Within PBEsol, L10 AuCu (+1% equibiaxial strain in (001), other strain components zero) is found to have a mean distance to the nearest neighbour of 2.718 Å, a shortest distance from Au to its first shell of neighbours of 2.718 Å and a longest distance from Au to its first shell of neighbours of 2.828 Å.

Within PBEsol, CdZnTe2 in R3m (-4.5% equibiaxial strain in (0001), other strain components zero) is found to have a mean distance to the nearest neighbour of 2.598 Å, a shortest distance from Zn to its first shell of neighbours of 2.558 Å and a longest distance from Zn to its first shell of neighbours of 2.577 Å.

MoW3Te8 in Imm2 (uniaxial strain ∥ [001]: -2.25%, transverse dimensions constant) was studied in rev-vdW-DF2, where its mean distance to the nearest neighbour equals 2.719 Å, its shortest distance from Te to its first shell of neighbours equals 2.717 Å and its longest distance from Te to its first shell of neighbours equals 2.734 Å.

Within PBE+D3(BJ), beta-GaS in P63/mmc (+1.6% biaxial strain in the (0001) plane, other dimensions held) is found to have a mean distance to the nearest neighbour of 2.358 Å, a shortest distance from S to its first shell of neighbours of 2.358 Å and a longest distance from S to its first shell of neighbours of 2.358 Å.

A sheet of MoTe2 was studied in PBEsol, where its mean distance to the nearest neighbour equals 2.709 Å, its height between the outermost atoms equals 3.612 Å, its lattice constant a equals 3.497 Å and its mean distance from the Te site to its 3 nearest neighbours equals 2.709 Å.

A 2D form of InSbTe3 (constrained to the BiSbTe3 lattice) was studied in PBE, where its mean distance to the nearest neighbour equals 3.013 Å, its height between the outermost atoms equals 7.146 Å and its mean distance from the In site to its 6 nearest neighbours equals 3.084 Å.

Sn2GeSiO8 in Pmmm (+2% biaxial strain in the (100) plane, other dimensions held) was studied in r²SCAN, where its mean distance to the nearest neighbour equals 1.944 Å, its shortest distance from Si to its first shell of neighbours equals 1.883 Å and its longest distance from Si to its first shell of neighbours equals 1.995 Å.

Within PBE, InGa3Al2N6 in P-4m2 (+3% equibiaxial strain in (001), other strain components zero) is found to have a mean distance to the nearest neighbour of 2.000 Å, a shortest distance from Ga to its first shell of neighbours of 2.009 Å and a longest distance from Ga to its first shell of neighbours of 2.023 Å.

Within PBE, CdZnSSe in R3m (constrained to the HgZnSSe lattice) is found to have a mean distance to the nearest neighbour of 2.452 Å and a mean distance from the Cd site to its 4 nearest neighbours of 2.595 Å.

Within PBE, a 2D form of SnMoS4 (+1% in-plane biaxial strain) is found to have a mean distance to the nearest neighbour of 2.462 Å, a height between the outermost atoms of 3.133 Å, a shortest distance from Mo to its first shell of neighbours of 2.404 Å and a longest distance from Mo to its first shell of neighbours of 2.446 Å.

A 2D form of SnWS4 was studied in PBEsol, where its mean distance to the nearest neighbour equals 2.427 Å, its height between the outermost atoms equals 2.848 Å, its lattice constant a equals 3.422 Å, its lattice constant b equals 6.493 Å and its mean distance from the W site to its 6 nearest neighbours equals 2.409 Å.

LiRhCuBi in F-43m (on the lattice of LiRhPdBi) was studied in PBEsol, where its mean distance to the nearest neighbour equals 2.756 Å and its mean distance from the Cu site to its 8 nearest neighbours equals 2.756 Å.

ScGe2NbO6 in Amm2 (-3% equibiaxial strain in (001), other strain components zero) was studied in PBE, where its mean distance to the nearest neighbour equals 1.920 Å, its shortest distance from Nb to its first shell of neighbours equals 1.828 Å and its longest distance from Nb to its first shell of neighbours equals 1.966 Å.

Mn3Fe3Pb2 in P-6m2 (constrained to the Mn3Fe3Sn2 lattice) was studied in PBEsol, where its mean distance to the nearest neighbour equals 2.474 Å and its mean distance from the Pb site to its 12 nearest neighbours equals 2.711 Å.

Within r²SCAN, BaSrHfSnO6 in Pmmm (uniaxial strain ∥ [010]: +1.6%, transverse dimensions constant) is found to have a mean distance to the nearest neighbour of 2.235 Å, a shortest distance from O to its first shell of neighbours of 2.066 Å and a longest distance from O to its first shell of neighbours of 2.082 Å.

Within LDA, Ta2O5 in C2/m (-1.5% biaxial strain in the (001) plane, other dimensions held) is found to have a mean distance to the nearest neighbour of 1.894 Å, a shortest distance from Ta to its first shell of neighbours of 1.875 Å and a longest distance from Ta to its first shell of neighbours of 2.120 Å.

Within PBE+D3(BJ), BiSbSTe2 in R3m (+2% biaxial strain in the (0001) plane, other dimensions held) is found to have a mean distance to the nearest neighbour of 2.952 Å, a shortest distance from Bi to its first shell of neighbours of 3.049 Å and a longest distance from Bi to its first shell of neighbours of 3.298 Å.

Within PBE, Ga3PAs2 in P3m1 (constrained to the In3PAs2 lattice) is found to have a mean distance to the nearest neighbour of 2.617 Å and a mean distance from the Ga site to its 4 nearest neighbours of 2.647 Å.

Ta2Si2CGe3 in Cmm2 (constrained to the Pb2Si2CGe3 lattice) was studied in LDA, where its mean distance to the nearest neighbour equals 2.268 Å and its mean distance from the Ta site to its first shell of neighbours equals 2.349 Å.

Within PBEsol, a 2D form of TaMoS4 (uniaxial strain of +1% in the sheet plane, transverse to the shortest primitive vector, no Poisson relaxation) is found to have a mean distance to the nearest neighbour of 2.417 Å, a height between the outermost atoms of 3.103 Å, a shortest distance from S to its first shell of neighbours of 2.410 Å and a longest distance from S to its first shell of neighbours of 2.458 Å.

Within PBEsol, MgCdZnO3 in P3m1 (+1% equibiaxial strain in (0001), other strain components zero) is found to have a mean distance to the nearest neighbour of 2.023 Å, a shortest distance from Mg to its first shell of neighbours of 1.976 Å and a longest distance from Mg to its first shell of neighbours of 2.033 Å.

Within PBE+D3(BJ), PbMgSSe in P-6m2 (constrained to the PbCdSSe lattice) is found to have a mean distance to the nearest neighbour of 2.588 Å and a mean distance from the Mg site to its 4 nearest neighbours of 2.682 Å.

Within PBE+D3(BJ), GaAlP2N4 in Pmm2 (constrained to the GaAlB2N4 lattice) is found to have a mean distance to the nearest neighbour of 1.645 Å and a mean distance from the P site to its 3 nearest neighbours of 1.703 Å.

Within PBEsol, TaRuRhCo in Pmmm (uniaxial strain ∥ [010]: +3%, transverse dimensions constant) is found to have a mean distance to the nearest neighbour of 2.669 Å, a shortest distance from Ta to its first shell of neighbours of 2.669 Å and a longest distance from Ta to its first shell of neighbours of 2.721 Å.